Crystal  Space group  Functional  Computed Eg^dir [eV]
PuHF5  #15  HSE06  3.94